First-principles data

Measurements on SnSO4 (Pnma) find a formation enthalpy of -887 kJ/mol. Calculations on orthorhombic stannous sulfate (SnSO<sub>4</sub>) (space group Pnma) with HSE06 yield a formation energy of -1.4 eV/atom. With r2SCAN+U, we obtain for monoclinic La<sub>5</sub>W<sub>2</sub>O<sub>12</sub> (space group C2/m) a formation energy of -3.3 eV/atom.